Simulation summary

Q: What does PW6B95-D3(BJ)//ωB97X-D3(BJ) give for the exit-channel complex of the gas-phase ZrF4 + AlH(CH3)2 → ZrHF3 + Al(CH3)2F ligand exchange (calculated as a singlet) (remark: not checked against measurements)?
A: The enthalpy at 298 K with respect to the infinitely separated reactants is -117.6 kJ/mol.

Q: What does ωB97M-V//ωB97X-D3(BJ) give for an intermediate minimum on the potential energy surface for the gas-phase ligand exchange Ta(CH3)3Cl2 + AlH3 → TaH(CH3)3Cl + AlH2Cl (total spin 0, having both the existing and the new bonds) (remark: not checked against measurements)?
A: The enthalpy at 298 K with respect to the infinitely separated reactants is -88.3 kJ/mol.

Task: estimate the PW6B95-D3(BJ)//ωB97X-D3(BJ) result for the reactant complex of the gas-phase oxidative addition MoI4 + NH3 → MoH(NH2)I4 (triplet) (remark: not checked against measurements).
Answer: enthalpy at 298 K with respect to the infinitely separated reactants -87.8 kJ/mol

Q: What does ωB97M-V//ωB97X-D3(BJ) give for the reactant complex of the gas-phase reaction MoO2Cl2 + C6H5OH → MoO2(OC6H5)Cl + HCl (singlet; second reactant: a molecular model of a phenolic hydroxyl; surface modeled: an oxidised carbon mask, or a resist) (remark: not checked against measurements)?
A: The enthalpy at 298 K with respect to the infinitely separated reactants is -33.7 kJ/mol.

Task: estimate the ωB97M-V//ωB97X-D3(BJ) result for the product complex of the gas-phase silylation Al(CH3)2Cl + Si2H6 → Al(SiH3)(CH3)2 + SiH3Cl (singlet) (remark: not checked against measurements).
Answer: enthalpy at 298 K with respect to the infinitely separated reactants 53.1 kJ/mol

Task: estimate the ωB97M-V//ωB97X-D3(BJ) result for an intermediate minimum on the potential energy surface for the gas-phase ligand exchange MoO2F2 + AlI3 → MoO2FI + AlFI2 (total spin 0, having both the existing and the new bonds) (remark: not checked against measurements).
Answer: enthalpy at 298 K with respect to the infinitely separated reactants -97.0 kJ/mol

Q: What does PW6B95-D3(BJ)//ωB97X-D3(BJ) give for the reactant complex of the gas-phase insertion GaF3 + SiF2 → Ga(SiF3)F2 (singlet) (remark: not checked against measurements)?
A: The enthalpy at 298 K with respect to the infinitely separated reactants is -99.2 kJ/mol.

Task: estimate the r2SCAN-D4//ωB97X-D3(BJ) result for the reactant adduct of the vapor-phase abstraction step Zn(CH3)2 + H → Zn(CH2)(CH3) + H2 (S = 1/2) (remark: not checked against measurements).
Answer: enthalpy at 298 K with respect to the infinitely separated reactants -51.2 kJ/mol

Task: estimate the ωB97M-V//ωB97X-D3(BJ) result for the reactant complex of the gas-phase oxidative addition CoCp(CO) + SiH2Cl2 → CoH(SiHCl2)Cp(CO) (in the S = 1 spin state) (remark: not checked against measurements).
Answer: enthalpy at 298 K with respect to the infinitely separated reactants -16.1 kJ/mol

Task: estimate the r2SCAN-D4//ωB97X-D3(BJ) result for the exit-channel complex of the gas-phase VCl4 + H → VCl3 + HCl abstraction (in the S = 1 spin state) (remark: not checked against measurements).
Answer: enthalpy at 298 K with respect to the infinitely separated reactants -158.1 kJ/mol

Q: What does ωB97M-V//ωB97X-D3(BJ) give for the product complex of the gas-phase oxygen transfer RhCl(PF3) + N2O → RhOCl(PF3) + N2 (in the S = 1 spin state) (remark: not checked against measurements)?
A: The enthalpy at 298 K with respect to the infinitely separated reactants is -185.0 kJ/mol.

Q: What does r2SCAN-D4//ωB97X-D3(BJ) give for an intermediate of the gas-phase ligand exchange ZrCl4 + AlH3 → ZrHCl3 + AlH2Cl (singlet, with both the old and the new bonds) (remark: not checked against measurements)?
A: The enthalpy at 298 K with respect to the infinitely separated reactants is -104.4 kJ/mol.

Task: estimate the ωB97M-V//ωB97X-D3(BJ) result for an intermediate of the gas-phase ligand exchange HfI4 + Al(CH3)3 → Hf(CH3)I3 + Al(CH3)2I (singlet, with both the old and the new bonds) (remark: not checked against measurements).
Answer: enthalpy at 298 K with respect to the infinitely separated reactants -64.8 kJ/mol

Q: What does ωB97M-V//ωB97X-D3(BJ) give for the reactant complex of the gas-phase abstraction Al(C2H5)3 + OH → Al(CH3CH)(C2H5)2 + H2O (doublet) (remark: not checked against measurements)?
A: The enthalpy at 298 K with respect to the infinitely separated reactants is -257.8 kJ/mol.

Q: What does ωB97M-V//ωB97X-D3(BJ) give for the product complex for the gas-phase protonolysis reaction CoCl2 + HI → CoClI + HCl (spin multiplicity 4) (remark: not checked against measurements)?
A: The enthalpy at 298 K with respect to the infinitely separated reactants is -46.3 kJ/mol.

Task: estimate the r2SCAN-D4//ωB97X-D3(BJ) result for the reactant complex of the gas-phase abstraction Cu(iPr-amd) + H → Cu(CH3CH(CH3)NC(CH3)NC(CH3)CH3) + H2 (doublet; iPr-amd: N,N'-diisopropylacetamidinate) (remark: not checked against measurements).
Answer: enthalpy at 298 K with respect to the infinitely separated reactants -227.0 kJ/mol